Q: What does r2SCAN+rVV10 give for polar Pca2₁ ZrO2 containing Lu on 6.25% of cation sites together with compensating O-site vacancies on 1.56% of O sites (film constrained in plane to the (001) net of the polar phase, biaxially strained by +2%, own lowest-energy orientation, alloy modeled by one Zr30Lu2O63 SQS)?
A: The average effective coordination number of Lu is 6.3, the mean Lu bond length is 2.232 Å, the average effective coordination number of Zr is 6.5, the mean Zr bond length is 2.150 Å, the average effective coordination number of O is 3.3 and the mean O bond length is 2.154 Å.